Computed values

Compound & Functional & Remark & E_step − E_terrace (adatom at the lower step edge) [eV] \\
\hline
single Zn adatom at a densely packed step edge of Cu(100) & RPBE & - & -0.266 \\
single Zr adatom at a densely packed step edge of Ag(100) & r²SCAN+rVV10 & the adatom is metastable, as it's lower once it enters or rearranges the surface; functionals disagree on its spin & -0.630 \\
single Au adatom at an A step (with a square microfacet) of Hf(0001) & r²SCAN+rVV10 & the slab's magnetism may be an artefact & -0.479 \\
single Mn adatom at an A step (with a square microfacet) of Ti(0001) & DFT-PBEsol & the adatom is metastable, as it's lower once it enters or rearranges the surface; the program warned about an electronic state; functionals disagree on its spin & -0.860 \\